DFT results

Compound; Symmetry; Functional; Remark; Energy of mixing from Sr2BaBN3 and Pb2BaBN3 in the P4/mmm structure [meV/atom]
BaPbSrBN₃; I4/mmm, #139; MN15; doubtful: it includes the strain energy of another functional's geometry; -34.77